Calculated properties

At the r2SCAN meta-GGA level, Ca(BF₄)₂ (space group I4̄m2) shows a net moment of 0.00 μB per atom.